Simulation summary

[HISS] AlCu2Eu (space group C2/m): volume = 21 Å3/atom